Computed values

Crystal & Symmetry & Case & measured & Theory & Result \\
\hline
hafnium diselenide & - & Va_Se^× defect in a sheet, supercell of 36 atoms at an in-plane biaxial strain of +1% & - & DFT-HSE06 & theoretical widest gap near the Fermi level 1.379 eV; theoretical gap between filled and empty levels 0.131 eV; largest spin moment on one atom 0.000 μB \\
InGa3S4 & P3m1, no. 156 & Va_S^× defect (site 3 of 4), cell size N_atoms = 32 & - & PBE+D3(BJ) & theoretical widest gap near the Fermi level 0.511 eV; theoretical gap between filled and empty levels 0.511 eV \\
AlGaAs2 & I-4m2, no. 119 & - & - & DFT-HSE06 & theoretical widest gap near the Fermi level 1.449 eV; theoretical gap between filled and empty levels 1.449 eV \\
indium phosphide & - & - & band gap 1.35 eV (sphalerite, at Γ) & HSE06@PBE & theoretical widest gap near the Fermi level 1.467 eV; theoretical gap between filled and empty levels 1.467 eV \\